DFT results

According to DFT (LDA), Ca4HfSn3O12 [P-1] has an energy of mixing from CaSnO3 and CaHfO3 in the Pnma structure of -3.822 meV/atom.
According to DFT-HSE06, a (010)-oriented surface of In2AlAs2Sb [Imm2] (t_film = 6.5 Å) has an ionization potential of 5.03 eV.